Computed values

- W4SSe7 (Cm): PET-MAD-S 1.6+D3(BJ) (machine-learned potential) mean atomic volume 20 Å³/atom
- Bi3SbTe6, sheet, +3.2% biaxial strain in its plane: HSE06@PBE IP 5.7 eV
- Zr2Ti3N5 (No. 139), -1.5% biaxial strain parallel to (001): RPBE mean atomic volume 11 Å³/atom
- Na2NiC2O6 (No. 148): PBE+U length of lattice vector a 4.959 angstrom, length of lattice vector c 16.49 angstrom